{"compound": "ordered Ga0.75Al0.25N", "space_group": "Amm2", "method": "HSE06", "formation energy per atom [eV per atom]": -0.74}
{"compound": "Co7Pt3", "space_group": "C2/m", "method": "r2SCAN", "formation energy per atom [eV per atom]": -0.08}
{"compound": "CaAl2As2", "space_group": "P6_3/mmc", "method": "r2SCAN", "formation energy per atom [eV per atom]": -0.83}
{"compound": "Ti3OsSi3", "space_group": "Cmcm", "method": "r2SCAN", "formation energy per atom [eV per atom]": -0.72}
{"compound": "Ag2In8SbAs6Te3", "space_group": "C2", "method": "r2SCAN", "formation energy per atom [eV per atom]": -0.32}
{"compound": "KFe12Sb6", "space_group": "P-31m", "method": "r2SCAN", "formation energy per atom [eV per atom]": 0.01}
{"compound": "Rb2O2", "space_group": "Immm", "method": "r2SCAN", "formation energy per atom [eV per atom]": -1.13, "experiment": "formation enthalpy = -472 kJ/mol (298 K)"}
{"compound": "MgBeSi2N4", "space_group": "Pc", "method": "HSE06", "formation energy per atom [eV per atom]": -1.24}